monoclinic zirconia (space group P21/c), N(O)–Nb(Zr) complex, defect charge 0, O site with CN = 4, C1 point symmetry | RPBE at r2SCAN's lattice | N-Nb bond distance at the defect site: 1.954 Å